Simulation summary

DFT-r2SCAN run on CsHg4P3 [Amm2] finished: density = 7.05 g/cm³, energy above competing phases = 271 meV/atom, cohesive energy = 1.56 eV/atom
r2SCAN+rVV10 run on Cu1 F2 O2 P1 [Cmcm] finished: density = 3.24 g/cm³, cohesive energy = 4.58 eV/atom
DFT-PBE run on In2 O5 Ti1 [Imm2] finished: density = 5.32 g/cm³, energy above competing phases = 49 meV/atom, cohesive energy = 5.26 eV/atom; vs observed: In2 O5 Ti1 (Pnma): density 6.25 g/cm³ (measured density)
r2SCAN+rVV10 run on O6 P4 S4 [R3c] finished: density = 2.13 g/cm³, energy above competing phases = 35 meV/atom, cohesive energy = 4.46 eV/atom
DFT-PBE run on Pt1 Sb1 Th1 [P4/nmm] finished: density = 11.77 g/cm³, energy above competing phases = 337 meV/atom, cohesive energy = 5.65 eV/atom, states at Fermi level = 0.63 per eV per atom
DFT-r2SCAN run on P4 Zn1 [P4₁2₁2] finished: density = 3.43 g/cm³, cohesive energy = 3.15 eV/atom
DFT-PBEsol run on F6 K1 Sb1 [P312] finished: density = 2.91 g/cm³; vs observed: F6 K1 Sb1 (cubic, Ia-3): density 3.457 g/cm³
DFT-r2SCAN run on Cu2 Na1 Nb1 S4 [P4̄2m] finished: density = 2.96 g/cm³, cohesive energy = 4.29 eV/atom
DFT-PBEsol run on As4 Pt2 Sr1 Y3 [R3m] finished: density = 7.66 g/cm³, states at Fermi level = 0.20 per eV per atom
r2SCAN+rVV10 run on In4 S1 Se1 Te4 [Pc] finished: density = 5.37 g/cm³, energy above competing phases = 24 meV/atom, cohesive energy = 3.13 eV/atom
rev-vdW-DF2 run on F3 K1 Sn1 [R3c] finished: density = 3.68 g/cm³, energy above competing phases = 32 meV/atom
r2SCAN+rVV10 run on B3 MgTe finished: density = 3.78 g/cm³, energy above competing phases = -492 meV/atom, cohesive energy = 3.19 eV/atom; vs observed: MgTe (phase not stated): cohesive energy 132 kcal/mol (four-coordinate structure); MgTe (wurtzite, P63mc): density 3.85 g/cm³
DFT-r2SCAN run on Mg3 O12 Te1 W2 [P2/c] finished: density = 6.39 g/cm³, energy above competing phases = -8 meV/atom, cohesive energy = 5.56 eV/atom
DFT-r2SCAN run on Ba3 Lu2 Mo1 O9 [P3̄m1] finished: density = 7.42 g/cm³, energy above competing phases = -21 meV/atom, cohesive energy = 6.27 eV/atom
DFT-r2SCAN run on MgZnSiP3 [Cc] finished: density = 2.83 g/cm³, energy above competing phases = 197 meV/atom, cohesive energy = 3.31 eV/atom, states at Fermi level = 0.62 per eV per atom
DFT-r2SCAN run on Al1 Be1 Si1 Ta1 [I4̄m2] finished: density = 7.59 g/cm³, cohesive energy = 5.30 eV/atom, states at Fermi level = 0.097 per eV per atom
r2SCAN+rVV10 run on Ba1 Cd3 O4 [I4̄2m] finished: density = 6.93 g/cm³, energy above competing phases = 109 meV/atom, cohesive energy = 3.81 eV/atom
r2SCAN+D4 run on NbSeCl [P63mc] finished: density = 5.40 g/cm³, energy above competing phases = 25 meV/atom
r2SCAN+rVV10 run on Na1 O3 S2 [C2] finished: density = 2.32 g/cm³, energy above competing phases = 89 meV/atom, cohesive energy = 4.04 eV/atom
DFT-r2SCAN run on Li5 Si2 [R3̄m] finished: density = 1.51 g/cm³, energy above competing phases = -2 meV/atom, cohesive energy = 2.74 eV/atom, states at Fermi level = 0.14 per eV per atom
DFT-r2SCAN run on Li1 Sb2 Sn1 [R3̄m] finished: density = 6.07 g/cm³, cohesive energy = 2.55 eV/atom, states at Fermi level = 0.458 per eV per atom
DFT-r2SCAN run on Ba2 O5 W1 [P4mm] finished: density = 6.27 g/cm³, energy above competing phases = 95 meV/atom, cohesive energy = 6.14 eV/atom
DFT-r2SCAN run on KAg3Nb4O12 [Pm] finished: density = 6.16 g/cm³, energy above competing phases = 19 meV/atom, cohesive energy = 5.71 eV/atom
DFT-r2SCAN run on Hf3 K1 P4 [R3̄m] finished: density = 6.83 g/cm³, cohesive energy = 5.37 eV/atom, states at Fermi level = 0.239 per eV per atom